Calculations on a regular Si-Si bond with added F (charge +1; 0.2 Å into the amorphous SiO2 from the interface; nearest its centre are F at 0.1 Å, Si at 1.7 Å and Si at 1.7 Å) in a stack of SiO2-on-silicon system with (001) substrate orientation with PBEsol on HSE06 geometries (remark: atoms' shifts narrowly missed their lab check; one small model of the interface) yield an initial-state O 1s binding-energy shift caused by the defect (one atom 5.1 Å from the defect's centre) of 0.45 eV. Calculations on interstitial H (charge +1; 2.1 Å into the amorphous InGaZn4O7 from the interface; nearest its centre are H at 0.0 Å, O at 1.0 Å and O at 2.4 Å) in a stack of amorphous Al2O3 film on amorphous InGaZn4O7 with PBEsol on HSE06 geometries (remark: atoms' shifts narrowly missed their lab check; one small model of the interface) yield an initial-state O 1s binding-energy shift caused by the defect (one atom 1.0 Å from the defect's centre) of 1.63 eV, an initial-state O 1s binding-energy shift caused by the defect (mean over 2 atoms 2.4 Å from the defect's centre) of 0.31 eV, an initial-state Zn 2p binding-energy shift caused by the defect (one atom 2.4 Å from the defect's centre) of 0.22 eV, an initial-state Zn 2p binding-energy shift caused by the defect (one atom 2.5 Å from the defect's centre) of 0.31 eV, an initial-state In 3d binding-energy shift caused by the defect (one atom 2.5 Å from the defect's centre) of 0.40 eV and an initial-state O 1s binding-energy shift caused by the defect (one atom 2.6 Å from the defect's centre) of 0.16 eV.